Calculated properties

[DFT (r2SCAN)] Pd₃Te₂Se₂ in C2/m: nearest neighbours (Pd–Se) = 2.50 Å, nearest neighbours (Pd–Te) = 2.67 Å
[DFT (r2SCAN)] SnCo₃Zr₂ in P6₃/mmc: nearest neighbours (Co–Co) = 2.34 Å, nearest neighbours (Co–Sn) = 2.64 Å, nearest neighbours (Zr–Co) = 2.95 Å
[r2SCAN+rVV10] K4AuHCl2 in P2/m: nearest neighbours (K–Cl) = 3.05 Å, nearest neighbours (K–H) = 3.05 Å, nearest neighbours (K–Au) = 3.18 Å
[DFT (r2SCAN)] RePm₆O₁₂ in R3̄: nearest neighbours (Re–O) = 1.94 Å, nearest neighbours (Pm–O) = 2.28 Å
[DFT (r2SCAN)] Ni₂Mg₃ in R3̄: nearest neighbours (Ni–Ni) = 2.42 Å, nearest neighbours (Mg–Ni) = 2.55 Å
[r2SCAN+U] CaLaFeVO6 in Pc: nearest neighbours (V–O) = 1.86 Å, nearest neighbours (Fe–O) = 2.00 Å, nearest neighbours (Ca–O) = 2.38 Å, nearest neighbours (La–O) = 2.41 Å
[r2SCAN+rVV10] ordered NaI₀.₈Cl₀.₂ in I4/mmm: nearest neighbours (Na–Cl) = 2.80 Å, nearest neighbours (Na–I) = 3.03 Å
[r2SCAN+U] Ni₃TlO₆ in C2/m: nearest neighbours (Ni–O) = 1.86 Å, nearest neighbours (Tl–O) = 2.15 Å
[DFT (r2SCAN)] Pt₂PdCr in P4/mmm: nearest neighbours (Cr–Pd) = 2.76 Å, nearest neighbours (Pt–Pt) = 2.76 Å
[DFT (r2SCAN)] Ir₂La₂Si in C2/c: nearest neighbours (Ir–Si) = 2.48 Å, nearest neighbours (La–Ir) = 3.03 Å
[DFT (r2SCAN)] Sn₃Rh₂Y₃ in P6̄2m: nearest neighbours (Rh–Sn) = 2.87 Å, nearest neighbours (Y–Rh) = 2.94 Å
[r2SCAN+rVV10] C₁₅H₁₁AgCl₃N₅O₃ in P1̄: nearest neighbours (C–H) = 1.08 Å, nearest neighbours (O–N) = 1.25 Å, nearest neighbours (C–N) = 1.32 Å, nearest neighbours (C–C) = 1.38 Å, nearest neighbours (C–Cl) = 1.77 Å, nearest neighbours (Ag–N) = 2.23 Å
[r2SCAN+rVV10] C₄H₁₂N₆NiS₂ in P2₁/c: nearest neighbours (N–H) = 1.01 Å, nearest neighbours (C–H) = 1.09 Å, nearest neighbours (C–N) = 1.30 Å, nearest neighbours (C–S) = 1.76 Å, nearest neighbours (Ni–N) = 1.90 Å
[DFT (r2SCAN)] CaNiBN in P4/nmm: nearest neighbours (B–N) = 1.39 Å, nearest neighbours (Ni–B) = 2.10 Å, nearest neighbours (Ca–N) = 2.45 Å
[r2SCAN+rVV10] C₁₆H₁₆ClNO₂ in P1̄: nearest neighbours (H–O) = 1.03 Å, nearest neighbours (C–H) = 1.08 Å, nearest neighbours (C–N) = 1.28 Å, nearest neighbours (C–O) = 1.34 Å, nearest neighbours (C–C) = 1.38 Å, nearest neighbours (C–Cl) = 1.74 Å
[DFT (r2SCAN)] V₂CaAs₂ in I4/mmm: nearest neighbours (V–As) = 2.50 Å, nearest neighbours (Ca–As) = 3.17 Å
[DFT (r2SCAN)] Sc3Mg in P4/mmm: nearest neighbours (Sc–Mg) = 3.20 Å, nearest neighbours (Sc–Sc) = 3.25 Å
[DFT (r2SCAN)] Pd₉MnV₂ in P4/mmm: nearest neighbours (V–Pd) = 2.68 Å, nearest neighbours (Mn–Pd) = 2.73 Å, nearest neighbours (Pd–Pd) = 2.73 Å
[DFT (r2SCAN)] PtLi₂PoO₆ in Pnn2: nearest neighbours (Li–O) = 1.94 Å, nearest neighbours (Pt–O) = 1.98 Å, nearest neighbours (Po–O) = 2.07 Å
[r2SCAN+rVV10] AcK₃Br₆ in P2₁/c: nearest neighbours (Ac–Br) = 3.02 Å, nearest neighbours (K–Br) = 3.17 Å
[r2SCAN+rVV10] C₇H₁₀ClN in Pca2₁: nearest neighbours (H–N) = 1.04 Å, nearest neighbours (C–H) = 1.08 Å, nearest neighbours (C–C) = 1.39 Å, nearest neighbours (H–Cl) = 2.09 Å
[r2SCAN+rVV10] MgHg2Cl6 in P-1: nearest neighbours (Hg–Cl) = 2.40 Å, nearest neighbours (Mg–Cl) = 2.50 Å
[r2SCAN+rVV10] Hg₂SBrCl in C2/m: nearest neighbours (Hg–S) = 2.37 Å, nearest neighbours (Hg–Br) = 2.47 Å, nearest neighbours (Hg–Cl) = 2.53 Å
[DFT (r2SCAN)] La₂NaSbO₆ in R3̄: nearest neighbours (Sb–O) = 1.98 Å, nearest neighbours (Na–O) = 2.28 Å, nearest neighbours (La–O) = 2.37 Å